Calculations on the etch step (*N)3Si(NH2) + HF(g) + HF(g) → (*N)2SiF(NH2) + *NH + HF(g) (HF breaking the Si-N back bond, with a second HF as the proton's relay) on β-Si3N4(10-10) slab capped with 4.5 NH2/nm² and 4.5 NH/nm² (periodic slab with a lateral area of 1.32 nm²) with r2SCAN+rVV10 (remark: the saddle covers only a later part of the step; charges from the smooth valence density) yield a Bader charge of the reacting N atom at the transition state of -2.05 e and a Bader charge of the reacting Si atom at the transition state of 3.03 e.